formula	theory	remark	thermochemical threshold energy at 0 K [eV]
reaction TaOF2(g) + e⁻ → TaOF⁻(g) + F(g)	CCSD(T)//ωB97X-D3(BJ)	not checked against measurements	4.95
the gas-phase dissociative electron attachment e⁻ + AuF3 → AuF2 + F⁻	B2GP-PLYP-D3(BJ)//ωB97X-D3(BJ)	not checked against measurements; an electronic state is unsure	-1.60
gas-phase dissociative ionization e⁻ + Te(iPr)Cl → TeCl + iPr⁺ + 2 e⁻	ωB97M-V//ωB97X-D3(BJ)	not checked against measurements	9.32
gas-phase dissociative ionization e⁻ + Ga(OiPr)2 → Ga(OiPr) + OiPr⁺ (rearranged) + 2 e⁻	PBE0-D3(BJ)//ωB97X-D3(BJ)	not checked against measurements	7.21
gas-phase dissociative ionization e⁻ + AlH(OSiMe3) → AlH⁺ + OSiMe3 + 2 e⁻	PBE0-D3(BJ)//ωB97X-D3(BJ)	not checked against measurements	12.38
the gas-phase dissociative ionization e⁻ + Ru(CO)3(PF3) → Ru(CO)2(PF3) + CO⁺ + 2 e⁻	ωB97M-V//ωB97X-D3(BJ)	not checked against measurements	15.90
O⁻ formation from gaseous IrO2I by electron-induced ion-pair dissociation, leaving IrOI⁺	B2GP-PLYP-D3(BJ)//ωB97X-D3(BJ)	not checked against measurements; a ground state's spin is unsure	13.55
Cl⁻ formation from gaseous MoFCl4 by electron-induced ion-pair dissociation, leaving MoFCl3⁺	PBE0-D3(BJ)//ωB97X-D3(BJ)	not checked against measurements	7.53
dissociative electron ionisation of isolated Si(O)H(OH) (products: Si(O)H, OH⁺, 2 e⁻)	PBE0-D3(BJ)//ωB97X-D3(BJ)	not checked against measurements	18.18
e + SiOBr2 → Br + SiOBr+ + 2e (dissociative ionization, gas phase)	B2GP-PLYP-D3(BJ)//ωB97X-D3(BJ)	not checked against measurements	12.51
gas-phase dissociative electron attachment e⁻ + MgCl(NMe2) → Mg(NMe2) + Cl⁻	PBE0-D3(BJ)//ωB97X-D3(BJ)	not checked against measurements	1.16
Ta(SH)⁻ formation through loss of neutral SH in DEA to gaseous Ta(SH)2	r2SCAN-D4//ωB97X-D3(BJ)	not checked against measurements; a ground state's spin is unsure	3.10